Compound	Symmetry	Theory	V/N [Å³/atom]
SrCa2Sc6O12	P-3	DFT-HSE06	12.1